Computed values

Formula, Symmetry, Functional, Result
NaB3H8, Pmn21, r2SCAN+rVV10, K0 19 GPa
ErLu2N3, #164, r2SCAN meta-GGA, Lu–N nearest-neighbor distance 2.38 angstrom; Er–N nearest-neighbor distance 2.40 angstrom